Relaxed structures from a DFT study of these cases:
- an O vacancy with added 2 F near the interface of amorphous HfO2 on amorphous SiO2
- an O vacancy near the interface of amorphous HfO2 on amorphous SiO2

They can include metastable forms and reference structures, such as a clean host or a free molecule. Learned potentials proposed many of the starting structures, and made any amorphous part.

A periodic cell (F2Hf40O149Si35, charge +1, net moment 1 μB), relaxed in r2SCAN:
226
Lattice="11 0 0 0 11 0 0 0 24.3671" pbc="T T T"
O 7.062 3.633 0.118
Hf 8.039 7.348 0.123
Si 8.036 2.311 0.173
Hf 3.292 10.694 0.263
O 0.802 8.588 0.52
O 1.204 3.258 0.62
O 7.083 1.167 0.886
Hf 4.337 7.538 0.939
O 9.347 2.757 1.072
Hf 10.585 4.614 1.116
O 8.731 5.704 1.303
O 6.249 8.018 1.267
Hf 10.802 10.193 1.296
O 1.569 0.182 1.356
O 9.046 8.625 1.466
Hf 7.309 10.06 1.514
O 3.945 0.82 1.906
O 3.47 9.231 1.884
O 9.108 0.102 2.01
Hf 2.206 2.058 2.112
O 0.563 5.862 2.373
O 4.105 3.28 2.474
O 3.369 6.65 2.493
Hf 5.636 1.892 2.668
O 7.389 2.882 2.912
Hf 7.813 4.86 2.946
O 5.867 10.785 2.913
O 0.253 1.587 3.025
O 0.212 9.033 3.026
Hf 9.29 1.853 3.11
O 9.766 4.114 3.215
Hf 1.634 7.564 3.315
O 5.865 5.381 3.413
O 7.638 9.213 3.385
Hf 9.361 8.245 3.547
Hf 3.708 10.414 3.519
O 1.671 3.563 3.555
Hf 3.862 4.954 3.627
O 2.578 1.004 3.995
O 8.217 6.586 4
O 8.264 0.584 4.422
Hf 0.282 4.987 4.362
O 2.764 8.742 4.485
O 5.378 1.696 4.617
O 10.873 7.054 4.594
O 2.142 5.954 4.667
Hf 6.706 10.166 4.876
Hf 1.119 1.939 5.042
O 9.996 2.374 5.215
O 7.528 4.368 5.231
O 4.722 10.184 5.192
O 3.834 3.879 5.343
Hf 6.564 6.261 5.326
O 6.197 8.219 5.378
O 4.523 6.282 5.548
O 9.304 8.932 5.524
O 0.285 0.12 5.582
O 1.249 3.865 5.904
O 10.105 5.224 6.105
Hf 9.251 0.345 6.167
Hf 4.213 8.371 6.151
Hf 4.42 2.18 6.314
Hf 8.867 3.621 6.443
Hf 9.884 7.236 6.52
O 2.398 1.61 6.689
Hf 2.833 5.233 6.652
O 7.41 10.574 6.758
O 7.88 6.587 6.907
O 2.95 9.741 7.089
Hf 1.022 10.055 7.091
O 8.352 1.831 7.156
O 0.568 8.104 7.237
O 4.94 0.554 7.463
O 5.92 2.879 7.526
O 3.24 7.05 7.554
O 0.161 3.081 7.85
O 1.226 5.617 7.92
O 5.118 8.786 7.917
O 10.132 10.586 7.88
O 3.392 3.738 7.955
Hf 6.786 0.923 8.251
O 5.577 5.727 8.333
O 8.742 4.183 8.445
O 1.586 0.081 8.748
Hf 1.823 2.113 8.688
O 9.679 6.609 8.849
Hf 7.605 6.018 8.867
Hf 3.887 10.474 8.861
Hf 10.757 4.733 9.044
Hf 1.731 7.376 8.995
Hf 5.109 3.866 9.179
Hf 4.798 7.447 9.349
O 3.607 1.562 9.515
O 8.582 1.12 9.62
O 3.14 8.722 9.597
O 6.071 10.499 9.584
O 6.889 7.606 9.747
O 0.448 8.903 9.744
Hf 10.398 10.807 9.851
O 6.135 2.204 9.991
F 1.563 3.808 10.016
O 3.275 6.213 10.11
O 6.88 4.605 10.168
O 0.398 1.605 10.291
Hf 8.097 2.97 10.316
O 0.72 6.146 10.425
O 9.023 9.293 10.466
O 9.928 3.818 10.726
Hf 10.23 7.624 10.791
Hf 7.054 9.38 10.912
O 4.033 3.802 10.988
O 5.084 8.409 11.25
O 3.925 10.731 11.284
Hf 4.344 1.77 11.471
Hf 2.51 5.063 11.557
O 8.812 6.582 11.786
F 10.212 0.268 11.927
Hf 10.627 2.349 12.042
O 7.395 10.856 12.132
Si 4.165 9.397 12.172
O 8.447 2.277 12.252
O 2.596 1.978 12.389
O 0.25 7.889 12.422
O 5.844 1.867 12.771
O 0.828 4.16 12.805
Si 7.316 1.225 12.945
O 7.193 8.187 12.926
O 2.909 8.717 12.934
O 3.367 5.881 13.118
Si 8.299 7.003 13.246
O 5.187 9.8 13.403
Si 1.936 1.468 13.784
O 0.374 1.841 13.787
O 2.016 10.881 13.899
Si 0.011 7.581 13.977
O 7.65 5.804 14.107
Si 6.14 8.706 14.113
O 9.586 4.094 14.229
O 9.407 7.715 14.199
Si 0.193 4.509 14.313
Si 2.262 9.364 14.297
O 0.433 6.098 14.434
Si 4.285 6.07 14.439
O 5.311 7.355 14.414
O 7.691 0.957 14.493
O 5.043 4.644 14.647
O 0.91 8.639 14.789
O 2.813 2.166 14.923
Si 8.365 4.747 15.12
O 7.085 9.43 15.213
O 3.297 9.313 15.532
O 7.203 3.795 15.75
O 0.694 3.897 15.725
Si 7.767 10.866 15.679
O 3.458 6.314 15.823
Si 5.589 3.913 15.998
O 9.296 10.85 16.236
O 4.938 2.456 16.313
O 9.121 5.474 16.347
Si 3.382 2.01 16.42
O 0.32 1.468 16.811
O 6.928 0.322 16.976
O 3.061 0.529 16.954
Si 3.372 9.955 17.01
Si 0.881 2.992 17.057
O 5.087 4.829 17.258
Si 4.207 6.204 17.265
Si 10.055 0.654 17.434
O 2.477 2.981 17.354
O 5.301 7.372 17.494
O 4.858 9.885 17.533
Si 8.934 5.73 17.931
O 2.461 9.083 18.015
Si 6.225 10.419 18.102
O 9.163 1.795 18.204
O 7.638 6.595 18.181
O 0.122 3.525 18.395
O 3.111 6.461 18.426
O 10.215 6.534 18.479
O 7.04 9.076 18.518
Si 6.466 7.562 18.599
O 10.452 10.596 18.599
O 8.675 4.339 18.706
Si 9.668 3.115 19.012
Si 2.625 7.878 19.09
O 6.009 0.306 19.417
O 1.206 7.634 19.75
Si 10.669 7.227 19.858
O 5.953 7.153 20.087
Si 9.921 10.2 20.082
O 9.849 8.59 20.195
O 3.657 8.35 20.265
O 8.456 10.803 20.384
Si 7.03 0.507 20.638
O 9.66 2.888 20.634
O 7.192 2.093 20.823
O 10.461 6.155 21.068
Si 4.759 7.519 21.122
O 10.94 10.849 21.173
Si 8.368 2.85 21.62
O 3.996 6.216 21.72
O 7.822 4.312 22.047
O 6.352 10.895 21.96
O 5.434 8.433 22.303
Si 0.431 0.28 22.638
Si 10.681 6.548 22.626
O 1.053 7.474 22.557
O 0.972 1.827 22.654
O 5.215 4.152 22.725
O 2.607 4.055 22.809
Si 3.894 5.086 22.896
O 8.591 2.034 23.028
Si 6.135 9.717 23.008
O 1.743 10.237 22.986
O 9.441 7.412 23.149
Si 6.698 4.584 23.192
Si 1.623 8.607 23.517
Si 1.958 2.768 23.559
O 6.748 6.118 23.62
O 10.843 5.309 23.668
O 7.503 9.339 23.818
O 10.425 10.929 23.828
O 3.205 8.547 23.869
O 3.05 1.746 24.191
O 5.23 10.29 24.239
O 3.927 5.865 24.309

A periodic cell (F2Hf40O149Si35), relaxed in r2SCAN:
226
Lattice="11 0 0 0 11 0 0 0 24.3671" pbc="T T T"
Si 8.015 2.307 0.144
O 7.015 3.607 0.084
Hf 7.984 7.338 0.129
Hf 3.23 10.687 0.241
O 0.754 8.563 0.515
O 1.119 3.255 0.575
O 7.063 1.157 0.856
Hf 4.295 7.541 0.914
O 9.326 2.755 1.026
Hf 10.544 4.638 1.115
O 6.209 8.036 1.246
O 1.489 0.196 1.334
O 8.675 5.713 1.286
Hf 10.754 10.171 1.278
O 9.01 8.626 1.466
Hf 7.332 10.068 1.536
O 3.926 0.814 1.846
O 3.465 9.256 1.831
O 9.111 0.142 2.018
Hf 2.202 2.087 2.056
O 4.139 3.267 2.35
O 0.534 5.897 2.33
O 3.326 6.68 2.459
Hf 5.65 1.883 2.56
O 7.385 2.892 2.85
Hf 7.739 4.885 2.949
O 5.866 10.796 2.877
O 0.175 9.06 3.033
O 0.25 1.701 3.061
Hf 9.283 1.912 3.13
O 9.747 4.14 3.186
O 5.798 5.415 3.332
Hf 1.591 7.571 3.301
O 1.785 3.665 3.377
O 7.646 9.262 3.409
Hf 3.775 4.912 3.502
Hf 3.694 10.439 3.49
Hf 9.35 8.257 3.61
O 2.568 1.039 3.921
O 8.17 6.613 3.987
Hf 0.281 4.986 4.37
O 2.776 8.769 4.416
O 8.302 0.629 4.451
O 5.468 1.725 4.541
O 2.136 5.994 4.622
O 10.853 7.032 4.578
Hf 6.714 10.233 4.896
Hf 1.144 2.046 4.994
O 7.42 4.386 5.13
O 4.721 10.247 5.162
O 9.942 2.471 5.269
O 3.918 3.966 5.275
Hf 6.514 6.32 5.316
O 6.199 8.287 5.392
O 4.511 6.365 5.575
O 9.258 8.899 5.571
O 0.321 0.255 5.704
O 1.257 3.907 5.829
O 10.04 5.21 6.094
Hf 4.18 8.434 6.119
Hf 9.269 0.489 6.226
Hf 4.594 2.3 6.22
O 2.569 1.75 6.523
Hf 8.693 3.741 6.467
Hf 2.8 5.256 6.561
Hf 9.824 7.203 6.597
O 7.404 10.701 6.767
O 7.765 6.458 6.952
O 2.907 9.821 7.009
O 0.586 8.107 7.127
Hf 0.974 10.091 7.185
O 8.415 1.922 7.277
O 4.916 0.694 7.452
O 6.032 2.981 7.519
O 3.218 7.067 7.53
O 3.473 3.826 7.932
O 1.226 5.561 7.922
O 5.059 8.874 7.882
O 10.115 10.657 7.947
Hf 6.764 1.029 8.287
Hf 2.075 2.265 8.403
O 0.262 2.971 8.377
O 8.777 4.25 8.485
O 5.558 5.769 8.534
O 1.718 0.27 8.685
O 9.675 6.703 8.677
Hf 3.841 10.548 8.808
Hf 1.662 7.383 8.885
Hf 7.656 6.098 9.046
Hf 10.713 4.743 9.074
Hf 5.143 3.916 9.313
Hf 4.731 7.522 9.31
O 3.047 8.819 9.508
O 3.636 1.698 9.588
O 0.376 8.862 9.599
O 5.975 10.585 9.551
O 8.486 1.023 9.721
O 6.776 7.726 9.702
Hf 10.153 10.736 9.95
O 6.155 2.243 10.044
O 3.167 6.391 10.184
O 6.962 4.595 10.259
O 0.61 6.215 10.325
O 8.889 9.196 10.424
Hf 8.135 2.92 10.502
F 1.509 3.812 10.605
O 0.074 1.186 10.886
O 9.952 3.847 10.858
Hf 6.956 9.466 10.851
Hf 10.42 7.809 11.024
O 4.055 3.941 11.062
O 5.012 8.513 11.223
O 8.744 6.527 11.3
O 3.926 10.866 11.399
Hf 4.204 1.934 11.552
Hf 2.322 5.543 11.736
F 10.817 9.635 11.895
Hf 0.236 2.725 12.001
Si 4.177 9.502 12.207
O 7.356 10.855 12.193
O 8.172 2.359 12.378
O 2.349 2.045 12.452
O 0.91 7.067 12.491
Si 8.305 6.859 12.82
O 7.202 8.077 12.761
O 5.641 1.773 12.895
O 2.857 8.876 12.887
Si 7.165 1.227 13.013
O 0.983 4.399 13.214
O 3.483 6.105 13.217
O 9.655 7.607 13.39
O 5.233 9.701 13.468
O 0.259 1.94 13.841
O 7.807 5.714 13.824
Si 1.809 1.51 13.921
Si 0.198 7.355 13.916
Si 6.292 8.633 14.054
O 1.933 10.948 14.09
Si 2.183 9.399 14.263
Si 4.4 6.122 14.526
O 5.54 7.298 14.546
O 7.583 0.947 14.558
O 9.664 4.115 14.583
O 0.786 8.674 14.59
Si 0.241 4.546 14.685
O 5.045 4.633 14.667
O 2.778 2.202 14.993
O 0.284 6.151 14.958
Si 8.337 4.868 15.126
O 7.342 9.336 15.071
O 3.18 9.169 15.502
Si 7.886 10.795 15.626
O 7.218 3.864 15.73
O 3.601 6.355 15.93
O 0.798 3.89 16.044
Si 5.611 3.862 15.982
O 9.443 10.86 16.108
O 5.041 2.36 16.212
O 8.731 5.906 16.316
Si 3.497 1.922 16.415
O 3.276 0.409 16.885
O 0.491 1.362 16.87
Si 3.479 9.821 16.938
O 7.105 0.088 17.002
Si 1.057 2.854 17.261
O 5.05 4.654 17.299
O 5.018 9.617 17.286
Si 10.159 0.574 17.384
Si 4.324 6.111 17.364
O 2.66 2.81 17.488
O 5.568 7.103 17.616
Si 8.979 5.771 17.915
O 2.595 9.061 18.05
Si 6.287 10.202 18.048
O 9.267 1.701 18.161
O 8.931 4.222 18.319
O 10.336 6.511 18.381
O 3.241 6.454 18.516
O 10.479 10.473 18.532
O 0.329 3.276 18.646
O 7.088 8.917 18.628
O 7.822 6.432 18.779
Si 6.573 7.398 18.837
Si 9.754 3.02 18.976
Si 2.689 7.865 19.14
O 5.954 0.153 19.303
O 1.241 7.613 19.727
Si 10.703 7.192 19.808
Si 9.908 10.146 20.02
O 9.856 8.537 20.147
O 5.904 7.087 20.268
O 8.44 10.769 20.254
O 3.657 8.371 20.352
Si 6.981 0.401 20.526
O 9.514 2.907 20.579
O 7.093 1.99 20.75
O 10.447 6.128 21.015
O 10.884 10.829 21.128
Si 4.691 7.493 21.248
Si 8.227 2.803 21.562
O 3.865 6.204 21.769
O 6.336 10.736 21.829
O 7.657 4.257 21.969
O 5.377 8.357 22.447
O 0.954 7.493 22.524
Si 0.356 0.247 22.61
O 0.885 1.799 22.616
Si 10.597 6.542 22.587
O 5.113 4.135 22.744
O 2.506 4.038 22.78
Si 3.789 5.057 22.93
O 8.505 2.014 22.973
Si 6.096 9.704 23.013
O 1.672 10.218 22.96
O 9.331 7.389 23.082
Si 6.609 4.562 23.18
Si 1.856 2.75 23.529
Si 1.556 8.593 23.502
O 10.769 5.319 23.64
O 6.693 6.09 23.619
O 3.137 8.525 23.843
O 7.459 9.367 23.837
O 10.346 10.882 23.788
O 5.144 10.379 24.129
O 2.965 1.748 24.162
O 3.84 5.829 24.34

A periodic cell (F2Hf40O149Si35, charge +1, net moment 1 μB), relaxed in r2SCAN:
226
Lattice="11 0 0 0 11 0 0 0 24.3671" pbc="T T T"
Hf 7.955 7.369 0.075
Si 7.93 2.298 0.178
O 6.994 3.655 0.157
Hf 3.199 10.732 0.219
O 0.639 8.627 0.498
O 1.115 3.235 0.624
O 6.939 1.182 0.898
Hf 4.236 7.585 0.894
O 9.266 2.725 1.031
Hf 10.514 4.623 1.075
O 8.662 5.731 1.215
O 6.155 8.065 1.238
O 1.461 0.21 1.29
Hf 10.695 10.247 1.323
O 8.922 8.623 1.477
Hf 7.217 10.056 1.521
O 3.393 9.269 1.842
O 3.817 0.846 1.902
O 8.973 0.124 2.01
Hf 2.064 2.031 2.151
O 0.517 5.83 2.343
O 4.029 3.287 2.453
O 3.28 6.696 2.455
Hf 5.547 1.895 2.613
Hf 7.724 4.874 2.831
O 7.29 2.896 2.889
O 5.731 10.778 2.877
O 0.123 9.029 3.033
O 0.124 1.441 3.057
Hf 9.206 1.881 3.145
O 9.668 4.154 3.082
O 5.812 5.43 3.301
Hf 1.507 7.5 3.319
O 7.58 9.322 3.441
Hf 3.851 5.002 3.53
Hf 3.582 10.408 3.502
O 1.519 3.475 3.556
Hf 9.266 8.276 3.564
O 8.121 6.612 3.904
O 2.398 0.921 3.974
Hf 0.159 4.868 4.372
O 8.285 0.633 4.525
O 2.735 8.685 4.467
O 5.426 1.625 4.609
O 2.074 5.901 4.616
O 10.776 6.992 4.565
Hf 6.544 10.344 4.846
Hf 1.019 1.892 5.136
O 10.024 2.707 5.079
O 3.904 3.933 5.24
O 7.459 4.407 5.183
O 4.538 10.248 5.248
Hf 6.589 6.306 5.288
O 6.12 8.299 5.304
O 4.524 6.32 5.432
O 9.266 8.941 5.562
O 1.263 3.872 5.886
Hf 4.202 8.341 5.987
O 0.206 0.265 6.165
O 10.04 5.197 6.157
Hf 9.155 0.021 6.298
Hf 4.537 2.316 6.302
Hf 8.752 3.608 6.444
O 2.551 1.822 6.512
Hf 2.849 5.225 6.534
Hf 9.943 7.218 6.562
O 7.165 10.634 6.753
O 7.856 6.668 6.877
O 8.468 1.751 7.119
O 0.671 8.183 7.125
O 3.26 7.086 7.426
O 6.092 3.031 7.528
O 4.91 0.781 7.606
O 0.212 3.061 7.769
O 1.25 5.592 7.799
O 4.88 9.007 7.789
O 3.514 3.801 7.88
Hf 0.593 10.075 7.894
O 2.389 10.899 7.989
Hf 6.822 1.076 8.245
O 9.621 10.331 8.165
O 5.622 5.854 8.275
Hf 1.875 1.961 8.473
O 8.713 4.212 8.49
O 9.764 6.623 8.633
Hf 10.792 4.686 8.947
Hf 7.716 6.202 8.894
Hf 1.749 7.299 8.855
Hf 4.052 10.577 9.06
Hf 5.07 4.067 9.213
Hf 4.761 7.533 9.204
O 0.46 0.717 9.314
O 3.082 8.785 9.48
O 6.809 7.803 9.581
O 0.487 8.774 9.573
O 6.202 10.598 9.586
O 8.456 1.371 9.688
O 3.446 1.599 9.669
O 6.045 2.402 10.033
F 1.471 3.649 9.96
O 3.3 6.263 10.007
O 6.835 4.84 10.2
O 0.712 6.113 10.268
Hf 9.863 0.043 10.385
Hf 8.007 3.216 10.355
O 8.943 9.135 10.498
O 9.946 3.853 10.747
Hf 7.028 9.382 10.92
O 3.958 3.953 11.027
Hf 10.535 7.794 11.019
O 5.03 8.437 11.176
O 8.856 6.501 11.294
O 4.091 10.825 11.283
Hf 4.274 1.966 11.521
Hf 2.378 5.339 11.606
O 10.544 1.208 11.83
O 7.811 0.005 11.944
F 10.897 9.623 11.879
Si 4.274 9.492 12.172
O 8.203 2.609 12.371
O 1.06 7.114 12.382
Hf 10.302 2.933 12.503
O 2.652 1.997 12.619
O 5.802 1.659 12.775
Si 8.458 6.831 12.819
O 7.361 8.062 12.772
Si 7.344 1.245 12.886
O 0.896 4.394 12.893
O 2.959 9.078 12.971
O 3.49 6.033 13.111
O 5.513 9.745 13.255
O 9.822 7.504 13.412
O 7.883 5.694 13.797
Si 0.407 7.228 13.86
O 1.446 0.032 13.957
Si 1.898 1.573 13.969
Si 6.411 8.629 14.028
O 0.552 2.481 14.19
Si 2.091 9.597 14.252
O 7.812 0.919 14.408
O 9.728 4.041 14.409
Si 4.402 6.132 14.43
O 5.528 7.351 14.432
Si 0.434 4.292 14.612
O 5.087 4.661 14.629
O 0.944 8.533 14.618
O 0.527 5.94 14.79
O 7.445 9.353 15.043
Si 8.431 4.829 15.074
O 2.91 1.883 15.166
O 3.117 9.711 15.476
Si 8.027 10.822 15.574
O 7.274 3.879 15.686
O 3.604 6.424 15.825
Si 5.66 3.928 15.971
O 9.568 10.919 16.098
O 0.761 3.966 16.183
O 8.964 5.791 16.246
O 5.105 2.445 16.31
Si 3.587 1.952 16.62
O 7.211 0.162 16.916
O 0.587 1.393 16.99
Si 3.548 9.983 16.994
O 5.123 9.718 17.054
O 5.119 4.799 17.236
Si 4.261 6.182 17.298
O 3.432 0.543 17.373
Si 10.225 0.611 17.431
Si 1.097 2.916 17.368
O 2.71 2.966 17.533
O 5.38 7.274 17.667
Si 9.006 5.766 17.876
Si 6.351 10.257 17.925
O 2.718 9.031 17.982
O 9.309 1.74 18.174
O 8.958 4.258 18.406
O 3.115 6.403 18.422
O 10.283 6.593 18.392
O 7.695 6.416 18.485
O 7.124 8.953 18.506
O 10.465 10.483 18.569
O 0.355 3.294 18.762
Si 6.544 7.461 18.761
Si 9.77 3.037 19.046
Si 2.691 7.845 19.084
O 5.968 0.165 19.2
O 1.224 7.714 19.674
Si 10.701 7.247 19.811
Si 9.87 10.172 20.053
O 9.833 8.565 20.199
O 6.011 7.168 20.261
O 3.685 8.295 20.29
O 8.388 10.771 20.259
Si 6.919 0.394 20.488
O 9.461 2.879 20.633
O 7.022 1.979 20.746
O 10.481 6.148 20.993
Si 4.732 7.466 21.211
O 10.81 10.887 21.167
Si 8.148 2.778 21.584
O 3.938 6.148 21.713
O 6.224 10.701 21.759
O 7.6 4.24 22
O 0.942 7.524 22.527
O 5.316 8.341 22.461
Si 0.295 0.303 22.644
Si 10.605 6.548 22.569
O 0.825 1.852 22.653
O 2.471 4.065 22.805
O 5.076 4.102 22.83
Si 3.771 5.064 22.926
O 8.372 1.982 23.001
Si 6.044 9.703 22.987
O 1.611 10.269 22.965
O 9.318 7.372 23.056
Si 6.571 4.566 23.22
Si 1.849 2.76 23.549
Si 1.482 8.651 23.512
O 10.781 5.32 23.617
O 6.65 6.105 23.619
O 7.423 9.382 23.797
O 10.294 10.949 23.836
O 3.065 8.589 23.856
O 2.975 1.737 24.097
O 5.13 10.367 24.153
O 3.788 5.892 24.306

A periodic cell (F2Hf40O149Si35, charge +2), relaxed in HSE06:
226
Lattice="11 0 0 0 11 0 0 0 24.3671" pbc="T T T"
Hf 7.915 7.356 0.046
Si 7.908 2.292 0.166
O 6.963 3.639 0.157
Hf 3.171 10.695 0.232
O 0.611 8.589 0.458
O 1.06 3.24 0.646
O 6.926 1.168 0.89
Hf 4.202 7.539 0.925
O 9.237 2.726 1.025
Hf 10.469 4.635 1.071
O 8.626 5.732 1.211
O 6.116 8.052 1.231
O 1.427 0.159 1.326
Hf 10.671 10.182 1.281
O 8.891 8.61 1.464
Hf 7.214 10.042 1.511
O 3.396 9.243 1.838
O 3.791 0.808 1.915
O 8.978 0.112 1.992
Hf 2.037 2 2.133
O 0.489 5.768 2.41
O 3.986 3.247 2.461
O 3.213 6.656 2.501
Hf 5.525 1.861 2.568
Hf 7.658 4.854 2.809
O 7.255 2.876 2.867
O 5.721 10.761 2.857
O 0.103 8.944 3.014
O 0.11 1.472 3.075
Hf 9.185 1.877 3.112
O 9.613 4.151 3.063
O 5.74 5.415 3.294
Hf 1.462 7.435 3.398
O 7.58 9.332 3.438
Hf 3.785 4.943 3.537
Hf 9.231 8.243 3.544
Hf 3.554 10.369 3.495
O 1.535 3.438 3.667
O 2.363 0.868 3.945
O 8.061 6.61 3.86
Hf 0.083 4.783 4.394
O 8.289 0.64 4.514
O 2.717 8.653 4.491
O 5.443 1.597 4.58
O 10.719 6.935 4.588
O 2.012 5.808 4.721
Hf 6.526 10.361 4.818
Hf 1.016 1.849 5.093
O 10.015 2.771 5.06
O 7.413 4.42 5.106
Hf 6.552 6.32 5.248
O 4.522 10.247 5.239
O 3.92 3.955 5.284
O 6.099 8.312 5.293
O 4.498 6.343 5.472
O 9.245 8.908 5.552
Hf 4.204 8.362 6.013
O 0.199 0.223 6.104
O 1.146 3.772 6.163
O 9.988 5.169 6.19
Hf 4.587 2.305 6.257
Hf 9.147 10.986 6.27
O 2.606 1.79 6.429
Hf 8.645 3.609 6.414
Hf 2.887 5.254 6.578
Hf 9.919 7.209 6.554
O 7.162 10.652 6.726
O 7.811 6.616 6.866
O 8.535 1.737 7.107
O 0.657 8.175 7.123
O 0.482 3.227 7.321
O 6.188 3.037 7.458
O 3.273 7.098 7.474
O 4.928 0.828 7.63
O 1.262 5.628 7.816
O 4.898 9.005 7.815
Hf 0.625 10.088 7.826
O 3.535 3.75 7.891
O 2.442 10.881 7.979
O 9.655 10.313 8.13
Hf 6.861 1.08 8.231
O 5.582 5.839 8.342
Hf 2.021 1.932 8.411
O 8.771 4.168 8.47
O 9.738 6.615 8.62
Hf 10.785 4.769 8.924
Hf 7.69 6.191 8.891
Hf 1.752 7.341 8.883
O 0.455 0.823 9.139
Hf 4.109 10.574 9.083
Hf 5.095 4.029 9.226
Hf 4.759 7.542 9.244
O 3.097 8.812 9.499
O 6.816 7.791 9.594
O 0.489 8.828 9.568
O 6.235 10.594 9.561
O 8.487 1.348 9.675
O 3.477 1.578 9.691
F 1.341 3.525 9.738
O 6.08 2.388 10.001
O 3.259 6.329 10.069
O 6.876 4.804 10.183
Hf 9.946 0.06 10.303
O 0.672 6.139 10.258
Hf 8.05 3.191 10.356
O 8.972 9.178 10.488
O 9.955 3.897 10.738
Hf 7.06 9.405 10.92
O 3.946 3.961 10.995
Hf 10.531 7.841 11.037
O 5.056 8.478 11.192
O 8.862 6.549 11.294
O 4.155 10.851 11.31
Hf 4.286 1.98 11.559
O 10.609 1.253 11.723
Hf 2.407 5.44 11.695
F 10.927 9.665 11.867
O 7.76 0.011 11.97
Si 4.306 9.519 12.208
O 8.255 2.591 12.363
O 1.098 7.125 12.388
Hf 10.348 2.943 12.481
O 2.679 1.994 12.651
O 5.83 1.737 12.787
Si 8.475 6.857 12.824
O 7.38 8.088 12.784
Si 7.355 1.264 12.909
O 0.934 4.408 12.891
O 2.972 9.122 12.979
O 3.556 6.082 13.143
O 5.516 9.75 13.31
O 9.859 7.535 13.372
O 7.926 5.714 13.799
Si 0.427 7.244 13.864
O 1.456 0.05 13.986
Si 1.917 1.585 14.001
Si 6.445 8.648 14.056
O 0.569 2.497 14.177
Si 2.107 9.617 14.273
O 7.816 0.936 14.426
O 9.749 4.051 14.396
Si 4.458 6.156 14.474
O 5.589 7.358 14.474
Si 0.446 4.299 14.616
O 5.113 4.676 14.647
O 0.96 8.546 14.615
O 0.533 5.95 14.777
Si 8.454 4.835 15.076
O 7.491 9.369 15.051
O 2.917 1.909 15.195
O 3.119 9.719 15.5
Si 8.051 10.839 15.59
O 7.29 3.893 15.682
O 3.63 6.439 15.841
Si 5.681 3.939 15.989
O 9.589 10.955 16.1
O 0.794 3.977 16.173
O 8.987 5.787 16.249
O 5.113 2.464 16.328
Si 3.598 1.968 16.649
O 7.235 0.149 16.933
O 0.598 1.423 17
Si 3.557 9.994 17.016
O 5.132 9.732 17.059
O 5.14 4.816 17.247
Si 4.265 6.185 17.321
O 3.442 0.555 17.386
Si 10.241 0.638 17.439
Si 1.109 2.941 17.38
O 2.718 2.981 17.559
O 5.36 7.29 17.703
Si 9.002 5.778 17.88
Si 6.358 10.257 17.937
O 2.734 9.039 18.002
O 9.324 1.764 18.178
O 8.951 4.276 18.42
O 3.101 6.396 18.42
O 10.27 6.61 18.392
O 7.682 6.427 18.46
O 7.106 8.954 18.544
O 10.478 10.505 18.567
O 0.353 3.331 18.759
Si 6.535 7.46 18.783
Si 9.773 3.061 19.051
Si 2.688 7.838 19.086
O 5.978 0.181 19.198
O 1.22 7.71 19.668
Si 10.697 7.258 19.808
Si 9.881 10.185 20.045
O 9.842 8.581 20.193
O 6.009 7.136 20.277
O 3.679 8.264 20.299
O 8.405 10.79 20.253
Si 6.931 0.396 20.481
O 9.458 2.895 20.636
O 7.022 1.978 20.75
O 10.458 6.157 20.986
Si 4.726 7.442 21.217
O 10.83 10.885 21.161
Si 8.145 2.78 21.579
O 3.931 6.135 21.743
O 6.243 10.685 21.741
O 7.583 4.232 22.006
O 0.926 7.516 22.502
O 5.304 8.336 22.454
Si 0.306 0.289 22.636
Si 10.583 6.552 22.559
O 0.833 1.835 22.666
O 2.455 4.046 22.835
O 5.053 4.075 22.833
Si 3.757 5.042 22.941
O 8.365 1.986 23
O 9.292 7.367 23.05
Si 6.014 9.705 22.968
O 1.619 10.251 22.972
Si 6.545 4.544 23.213
Si 1.477 8.625 23.492
Si 1.814 2.76 23.582
O 10.761 5.339 23.624
O 6.619 6.08 23.618
O 7.378 9.377 23.808
O 10.299 10.927 23.818
O 3.048 8.55 23.878
O 5.08 10.4 24.093
O 2.905 1.746 24.213
O 3.776 5.851 24.334
